At the DFT-r2SCAN level, Pt₂Y₂O₇ [Fd-3m] shows a r2SCAN-BTE κ_l ∥ a at 300 K of 21.02 W/(m K), a component of the lattice thermal conductivity tensor along b at 300 K (DFT-r2SCAN, BTE) of 21.02 W/(m K), a lattice thermal conductivity along the c axis at 300 K (BTE, r2SCAN) of 21.02 W/(m K), a κ-weighted median phonon MFP (r2SCAN, BTE, 300 K) of 195.0 nm, a Tr(κ_L)/3 of the isotopically pure material at 300 K (BTE, r2SCAN functional) of 21.08 W/(m K) and a r2SCAN BTE 4ph share of heat-carrying phonon scattering at T = 300 K of 3.3 %.

According to HSE06+D3, Sc2SeS2 [P-3m1] has a calculated bandgap energy of 1.84 eV.

At the DFT-r2SCAN level, GaCoFeV [F-43m] shows a magnetic moment of 0.00 μ_B/atom.

According to r2SCAN+U+rVV10, with HSE06's ε∞, rhombohedral bismuth ferrite has a max. k_t² of 28.4 %, a largest g_33 over all crystal orientations of 92.4 mV m/N, a maximum energy harvesting figure of merit e31,f²/ε of 37.3 GPa and a k²_max (thickness-shear mode) of 43.3 %.

According to DFT-r2SCAN, LaSe2 [P21/c] has a ΔH_f of -2.02 eV/atom.

According to DFT-HSE06, YSrLiS₃ [Cmcm] has a calculated smallest direct gap of 3.01 eV.

According to r2SCAN+U, Ta₃GdO₉ [P2₁/m] (temperature: 300) has a relative weight of four-phonon processes in the scattering of heat-conducting phonons at 300 K (r2SCAN+U Boltzmann transport) of 4.0 % and a thermal-conductivity-weighted median phonon mean free path Λ_50 at 300 K (Boltzmann transport, r2SCAN with Hubbard U) of 38.1 nm.

At the r2SCAN+rVV10 level, Y₅Se₇ [C2/m] shows a magnetic moment of 0.00 μ_B/atom.